DFT results

Calculations on ZrCuSiAs-type LaZnAsO (space group P4/nmm) with Boltzmann equation in r2SCAN yield a r2SCAN BTE coherent share of κ_lat at room temperature of 2.50 %, a lattice thermal conductivity anisotropy ratio κ_max/κ_min at room temperature (BTE, r2SCAN) of 2.40, a worst-direction phonon thermal conductivity k_ph at room temperature (Boltzmann transport, r2SCAN) of 3.17 W/m·K, a mean fractional phonon linewidth at room temperature from r²SCAN Boltzmann transport calculations of 1.96 % and a κ_l,avg at room temperature (r²SCAN) of 6.1 W/m·K.
Calculations on Mn3TeO6 (space group R-3, No. 148) with Boltzmann equation in r2SCAN yield a r2SCAN BTE coherent share of κ_lat at room temperature of 14.75 % and a r2SCAN average phonon linewidth-to-frequency ratio at room temperature of 3.4 %.
With Boltzmann equation in r2SCAN, we obtain for Co2FeO4 (space group Imma) a r2SCAN BTE coherent share of κ_lat at room temperature of 1.38 % and a mean fractional phonon linewidth at room temperature from r²SCAN Boltzmann transport calculations of 1.29 %.
Calculations on hexagonal WSi2 with Boltzmann equation in r2SCAN yield a r2SCAN BTE coherent share of κ_lat at room temperature of 1.54 %, a lattice thermal conductivity anisotropy ratio κ_max/κ_min at room temperature (BTE, r2SCAN) of 1.42, a worst-direction phonon thermal conductivity k_ph at room temperature (Boltzmann transport, r2SCAN) of 12.61 W/m·K, a mean fractional phonon linewidth at room temperature from r²SCAN Boltzmann transport calculations of 0.72 %, a directionally averaged lattice thermal conductivity κ_L at room temperature from the r2SCAN phonon BTE of 14.37 W/m·K and a r²SCAN κ_l,avg at room temperature and grain size d = 20 nm of 4.56 W/m·K. Experiment gives WSi2 (I4/mmm) a thermal conductivity of 47.7 W/(m K) (293 K).
Calculations on beta-Li5AlO4 with Boltzmann equation in r2SCAN yield a r2SCAN BTE coherent share of κ_lat at room temperature of 8.00 %, a lattice thermal conductivity anisotropy ratio κ_max/κ_min at room temperature (BTE, r2SCAN) of 1.35, a worst-direction phonon thermal conductivity k_ph at room temperature (Boltzmann transport, r2SCAN) of 7.68 W/m·K, a mean fractional phonon linewidth at room temperature from r²SCAN Boltzmann transport calculations of 2.30 % and a κ_l,avg at room temperature (r²SCAN) of 9.04 W/m·K.
With Boltzmann equation in r2SCAN, we obtain for Ti2VO5 (space group C2/c, No. 15) a r2SCAN BTE coherent share of κ_lat at room temperature of 6.13 % and a mean fractional phonon linewidth at room temperature from r²SCAN Boltzmann transport calculations of 1.96 %.
Calculations on SrCa3O4 (space group Pm-3m, No. 221) with Boltzmann equation in r2SCAN yield a r2SCAN BTE coherent share of κ_lat at room temperature of 3.28 %, a lattice thermal conductivity anisotropy ratio κ_max/κ_min at room temperature (BTE, r2SCAN) of 1.00, a minimum over directions of the r2SCAN lattice thermal conductivity (LTC) at room temperature of 10.97 W/m·K, a mean fractional phonon linewidth at room temperature from r²SCAN Boltzmann transport calculations of 2.91 % and a directionally averaged lattice thermal conductivity κ_L at room temperature from the r2SCAN phonon BTE of 10.97 W/m·K.
With Boltzmann equation in r2SCAN, we obtain for Mg3MoN4 (space group Pmn2_1, No. 31) a r2SCAN BTE coherent share of κ_lat at room temperature of 0.68 %, a lattice thermal conductivity anisotropy ratio κ_max/κ_min at room temperature (BTE, r2SCAN) of 1.27, a worst-direction phonon thermal conductivity k_ph at room temperature (Boltzmann transport, r2SCAN) of 34.04 W/m·K, a mean fractional phonon linewidth at room temperature from r²SCAN Boltzmann transport calculations of 0.65 % and a κ_l,avg at room temperature (r²SCAN) of 39.5 W/m·K.
Calculations on Na2SrO2 (space group P-3m1, No. 164) with Boltzmann equation in r2SCAN yield a r2SCAN BTE coherent share of κ_lat at room temperature of 4.86 %, a lattice thermal conductivity anisotropy ratio κ_max/κ_min at room temperature (BTE, r2SCAN) of 1.42, a worst-direction phonon thermal conductivity k_ph at room temperature (Boltzmann transport, r2SCAN) of 3.96 W/m·K, a mean fractional phonon linewidth at room temperature from r²SCAN Boltzmann transport calculations of 3.68 % and a κ_l,avg at room temperature (r²SCAN) of 5.06 W/m·K.
With Boltzmann equation in r2SCAN, we obtain for tetragonal garnet CaGeO3 a r2SCAN BTE coherent share of κ_lat at room temperature of 17.41 % and a r2SCAN average phonon linewidth-to-frequency ratio at room temperature of 1.4 %.
Calculations on SnP2Se3S3 (space group R3, No. 146) with Boltzmann equation in r2SCAN+rVV10 yield a r2SCAN BTE coherent share of κ_lat at room temperature of 1.97 %, a lattice thermal conductivity anisotropy ratio κ_max/κ_min at room temperature (BTE, r2SCAN) of 3.61, a worst-direction phonon thermal conductivity k_ph at room temperature (Boltzmann transport, r2SCAN) of 1.21 W/m·K, a mean fractional phonon linewidth at room temperature from r²SCAN Boltzmann transport calculations of 1.39 % and a directionally averaged lattice thermal conductivity κ_L at room temperature from the r2SCAN phonon BTE of 3.32 W/m·K.
Calculations on CaAs2O6 (space group P-31m) with Boltzmann equation in r2SCAN yield a r2SCAN BTE coherent share of κ_lat at room temperature of 1.91 %, a lattice thermal conductivity anisotropy ratio κ_max/κ_min at room temperature (BTE, r2SCAN) of 2.79, a worst-direction phonon thermal conductivity k_ph at room temperature (Boltzmann transport, r2SCAN) of 7.81 W/m·K, a mean fractional phonon linewidth at room temperature from r²SCAN Boltzmann transport calculations of 0.85 % and a κ_l,avg at room temperature (r²SCAN) of 17.11 W/m·K.
Calculations on PdSeS (space group P2_12_12_1, No. 19) with Boltzmann equation in r2SCAN+rVV10 yield a r2SCAN BTE coherent share of κ_lat at room temperature of 0.59 %, a lattice thermal conductivity anisotropy ratio κ_max/κ_min at room temperature (BTE, r2SCAN) of 9.22, a κ_lat along the lowest-conductivity axis (T = 300 K, r2SCAN+rVV10) of 2.13 W/m·K, a mode-averaged phonon linewidth normalized by frequency at room temperature in r2SCAN with van der Waals corrections of 0.7 % and a directionally averaged lattice thermal conductivity κ_L at room temperature from the r2SCAN phonon BTE of 12.83 W/m·K.
Calculations on wurtzite-derived Zn3MoN4 with Boltzmann equation in r2SCAN yield a r2SCAN BTE coherent share of κ_lat at room temperature of 1.00 %, a lattice thermal conductivity anisotropy ratio κ_max/κ_min at room temperature (BTE, r2SCAN) of 1.21, a worst-direction phonon thermal conductivity k_ph at room temperature (Boltzmann transport, r2SCAN) of 28.99 W/m·K, a mean fractional phonon linewidth at room temperature from r²SCAN Boltzmann transport calculations of 1.10 % and a directionally averaged lattice thermal conductivity κ_L at room temperature from the r2SCAN phonon BTE of 31.49 W/m·K.
With Boltzmann equation in r2SCAN, we obtain for LiVF4 (space group P21/c) a r2SCAN BTE coherent share of κ_lat at room temperature of 11.89 % and a mean fractional phonon linewidth at room temperature from r²SCAN Boltzmann transport calculations of 4.37 %.
Calculations on Cd2Ge2As3P (space group C2, No. 5) with Boltzmann equation in r2SCAN yield a r2SCAN BTE coherent share of κ_lat at room temperature of 0.81 %, a lattice thermal conductivity anisotropy ratio κ_max/κ_min at room temperature (BTE, r2SCAN) of 1.04, a worst-direction phonon thermal conductivity k_ph at room temperature (Boltzmann transport, r2SCAN) of 7.03 W/m·K, a r2SCAN average phonon linewidth-to-frequency ratio at room temperature of 1.2 % and a κ_l,avg at room temperature (r²SCAN) of 7.2 W/m·K.
Calculations on ilmenite-type ZnTiO3 (space group R-3) with Boltzmann equation in r2SCAN yield a r2SCAN BTE coherent share of κ_lat at room temperature of 9.06 %, a lattice thermal conductivity anisotropy ratio κ_max/κ_min at room temperature (BTE, r2SCAN) of 1.22, a worst-direction phonon thermal conductivity k_ph at room temperature (Boltzmann transport, r2SCAN) of 5.35 W/m·K, a mean fractional phonon linewidth at room temperature from r²SCAN Boltzmann transport calculations of 3.19 % and a κ_l,avg at room temperature (r²SCAN) of 6.15 W/m·K.
With Boltzmann equation in r2SCAN, we obtain for Zr3Al2O (space group P4_132, No. 213) a r2SCAN BTE coherent share of κ_lat at room temperature of 1.68 % and a mean fractional phonon linewidth at room temperature from r²SCAN Boltzmann transport calculations of 0.50 %.
With Boltzmann equation in r2SCAN, we obtain for AgZn2GaS4 (space group I-42m) a r2SCAN BTE coherent share of κ_lat at room temperature of 2.57 %, a lattice thermal conductivity anisotropy ratio κ_max/κ_min at room temperature (BTE, r2SCAN) of 1.17, a worst-direction phonon thermal conductivity k_ph at room temperature (Boltzmann transport, r2SCAN) of 4.23 W/m·K, a mean fractional phonon linewidth at room temperature from r²SCAN Boltzmann transport calculations of 1.70 % and a directionally averaged lattice thermal conductivity κ_L at room temperature from the r2SCAN phonon BTE of 4.72 W/m·K.
Calculations on RhSbSe (space group P2_13, No. 198) with Boltzmann equation in r2SCAN yield a r2SCAN BTE coherent share of κ_lat at room temperature of 0.79 %, a lattice thermal conductivity anisotropy ratio κ_max/κ_min at room temperature (BTE, r2SCAN) of 1.00, a worst-direction phonon thermal conductivity k_ph at room temperature (Boltzmann transport, r2SCAN) of 16.13 W/m·K, a mean fractional phonon linewidth at room temperature from r²SCAN Boltzmann transport calculations of 0.25 % and a directionally averaged lattice thermal conductivity κ_L at room temperature from the r2SCAN phonon BTE of 16.13 W/m·K.
Calculations on InGa2AlO6 (space group C2/c, No. 15) with Boltzmann equation in r2SCAN yield a r2SCAN BTE coherent share of κ_lat at room temperature of 2.68 %, a lattice thermal conductivity anisotropy ratio κ_max/κ_min at room temperature (BTE, r2SCAN) of 1.62, a worst-direction phonon thermal conductivity k_ph at room temperature (Boltzmann transport, r2SCAN) of 10.37 W/m·K, a r2SCAN average phonon linewidth-to-frequency ratio at room temperature of 1.2 % and a directionally averaged lattice thermal conductivity κ_L at room temperature from the r2SCAN phonon BTE of 13.18 W/m·K.
Calculations on BaSiO3 (space group R-3m, No. 166) with Boltzmann equation in r2SCAN yield a r2SCAN BTE coherent share of κ_lat at room temperature of 15.28 %, a lattice thermal conductivity anisotropy ratio κ_max/κ_min at room temperature (BTE, r2SCAN) of 1.74, a worst-direction phonon thermal conductivity k_ph at room temperature (Boltzmann transport, r2SCAN) of 3.33 W/m·K, a mean fractional phonon linewidth at room temperature from r²SCAN Boltzmann transport calculations of 5.42 % and a κ_l,avg at room temperature (r²SCAN) of 4.16 W/m·K.
Calculations on grossite CaAl4O7 with Boltzmann equation in r2SCAN yield a r2SCAN BTE coherent share of κ_lat at room temperature of 7.00 %, a maximum-to-minimum directional phonon thermal conductivity ratio at room temperature from the r²SCAN functional of 1.53, a minimum over directions of the r2SCAN lattice thermal conductivity (LTC) at room temperature of 7.98 W/m·K, a r2SCAN average phonon linewidth-to-frequency ratio at room temperature of 1.2 % and a directionally averaged lattice thermal conductivity κ_L at room temperature from the r2SCAN phonon BTE of 9.66 W/m·K.
With Boltzmann equation in r2SCAN, we obtain for TaNbO4 (space group C2/m) a r2SCAN BTE coherent share of κ_lat at room temperature of 1.89 %, a lattice thermal conductivity anisotropy ratio κ_max/κ_min at room temperature (BTE, r2SCAN) of 1.65, a worst-direction phonon thermal conductivity k_ph at room temperature (Boltzmann transport, r2SCAN) of 8.95 W/m·K, a mean fractional phonon linewidth at room temperature from r²SCAN Boltzmann transport calculations of 1.14 %, a directionally averaged lattice thermal conductivity κ_L at room temperature from the r2SCAN phonon BTE of 11.25 W/m·K and a r²SCAN κ_l,avg at room temperature and grain size d = 20 nm of 4.04 W/m·K.